Calculated properties

[derived from AMSET without the carriers' screening of phonons (r²SCAN's bands fitted to HSE06's, with spin-orbit coupling), and from the phonons' Boltzmann equation (r²SCAN+rVV10)] Mg2ZnSeS2 (space group #36): peak figure of merit with electrons at 900 K for the lattice scaled from 300 K = 0.097
[DFT-r2SCAN] BaNi2Ge (space group Pmmn): resistivity at 300 K of a square wire 8 nm wide in r2SCAN, with any correction for spin-orbit coupling = 18.7 μΩ cm, Drude lifetime of the electrons at 300 K in r2SCAN, with any correction for spin-orbit coupling = 20.4 fs, phonon-limited resistivity at 77 K by Ziman's formula in r2SCAN, with any correction for spin-orbit coupling = 3.59 μΩ cm, plasma energy in r2SCAN = 3.49 eV, rise of the phonon-limited resistivity with temperature at 300 K in r2SCAN, with any correction for spin-orbit coupling = 0.353 % per K, ratio of the highest to the lowest resistivity by direction in r2SCAN, with any correction for spin-orbit coupling = 15.93
[DD-RSH-CAM with spin-orbit coupling] Hg2CdZnS4 (space group #121): calculated excess of the least direct gap over the band gap by DD-RSH-CAM = 0.00 eV
[r²SCAN+DMFT at 600 K with a fixed double counting] MnPd7 (space group #225): resistivity's change with a tenth of the assumed scattering rate = 76 %
[DFT-HSE06] K2Ce2Se5 (space group #64): calculated band gap = 1.15 eV
[DFT-r2SCAN] SnGeO4 (space group #82): electronic permittivity by r2SCAN = 2.71
[Boltzmann equation in r²SCAN] La6Ge3N2 (space group #139) (remark: without scattering by electrons; metallic, and in good metals electrons carry most of the heat; the lattice part leaves out scattering by electrons, so may be too high): ratio of the lattice thermal conductivity in r2SCAN at 300 K in the best direction to that in the worst = 1.55, lattice thermal conductivity in r2SCAN at 300 K in the worst direction = 1.15 W/(m K), mean lattice thermal conductivity at 300 K by the Boltzmann equation in r2SCAN = 1.57 W/(m K)
[DFT-r2SCAN] hollandite-type KAlTi3O8 (space group #8): density = 3.83 g/cm³, energy above competing phases = 24 meV/atom, cohesive energy = 6.37 eV/atom
[r²SCAN with the gap of HSE06, with independent particles] gamma-tellurium dioxide (space group #19): highest principal long-wave refractive index = 2.11, energy of the single oscillator that stands for its dispersion = 7.5 eV
[DFT-r2SCAN] CuCNTe (space group #160): electron-phonon coupling λ with 0.1 holes per atom in r2SCAN = 0.21, logarithmic mean energy of the phonons that couple with 0.1 holes per atom in r2SCAN = 8.0 meV, superconducting temperature by anisotropic theory with 0.1 holes per atom in r2SCAN = 0.0 K, superconducting temperature with 0.1 holes per atom in r2SCAN = 0.0 K
[r²SCAN, on the structure from B3LYP, of the electrons alone, at long wavelengths] CaBeGe2As4 (space group #82): refractive index in r2SCAN = 3.542, birefringence in r2SCAN = 0.185
[DFT-r2SCAN] Ca5Cd2 (space group #72): magnetic moment = 0.00 μB per atom
[r²SCAN with independent particles and HSE06's gap, at 589 nm] K3GaF6 (space group Fm-3m): birefringence at 589 nm, if that lies below the direct gap = 0.000, refractive index at 589 nm, if that lies below the direct gap = 1.40
[DFT-r2SCAN] SrCo2As2 (space group #139): density = 6.47 g/cm³, energy above competing phases = -9 meV/atom, cohesive energy = 4.01 eV/atom, states at Fermi level = 0.51 per eV per atom
[DFT (LDA)] LiTiSe2 (space group P-3m1): density = 5.19 g/cm³, energy above competing phases = -7 meV/atom, states at Fermi level = 0.57 per eV per atom
[r²SCAN+rVV10] CuSn2Sb3(01-12) surface (space group #160): surface energy = 0.51 J/m²